First-principles data

formula  system  theory  remark  result
amine-functionalized monoclinic HfO₂(001) (3.8 bridging NH₂ per nm², 3.8 bridging OH per nm²)  band of the Hf-N stretch of NH bonded to two Hf and Mo (mixed with the antisymmetric Hf-O stretch of OH bonded to two Hf; bend of OH bonded to two Hf and Mo; one mode per cell) at the reacting site after the step N-H* + MoO2Cl2 → N-MoO2Cl* + HCl, 1.1 nm² cell  r2SCAN+rVV10  such values missed their lab check in r2SCAN+rVV10; the product may have lower forms; less sure, as it couples to atoms that were held  harmonic vibrational wavenumber ν̃ 611 cm^-1
α-cristobalite SiO₂(101) surface with 4.9 single silanol groups per nm²  band of the antisymmetric Si-Cl stretch of Cl bonded to Si (2 modes per cell) at the reacting site after the step O-SiMe3* + SiCl4 → O-SiCl3* + SiMe3Cl (earlier: SiMe3(NMe2) binds at O-H and loses NMe2 as HNMe2), 1.6 nm² cell  GGA-PBEsol  such values missed their lab check in r2SCAN+rVV10; the product may have lower forms  intensity-weighted ⟨ν̃_harm⟩ 599 cm^-1
gallium(III) arsenide (GaAs)  Ga-Li pair (Ga(As)–Liᵢ), charge 0, Cs but nearly C3v symmetry, local vibrational mode: the 4th highest of 4, mostly of atoms other than the defect's Li  r²SCAN  a nearby empty level may soften the modes too much; may lie within the host's longitudinal optical band  ω_harm 291 cm^-1; vibrational frequency in the harmonic approximation with lithium-6 rather than lithium-7 in the defect centre 292 cm^-1
clean Ru(0001)  gain peak (mostly the umbrella of CH3 bonded to N) in the infrared difference spectrum (after less before, reacting groups only, field normal to the surface, 20 cm-1 line width) of the step Ti(NMe2)4 → Ti(NMe2)3* + NMe2*, 1.0 nm² cell  r2SCAN+rVV10  such values missed their lab check in r2SCAN+rVV10; the product may have lower forms  harmonic vibrational wavenumber ν̃ 1436 cm^-1